Simulation summary

Formula  System  Method  Remark  Impurity segregation energy from substitutional solution in bulk rhodium, energetically most favourable site (negative if bound) [eV]
Cl segregated at the Σ5 (310)[001] symmetric tilt grain boundary in fcc Rh  area per solute atom of 0.91 nm²  GGA-PBEsol  the same calculation in r2SCAN missed its lab check  -1.55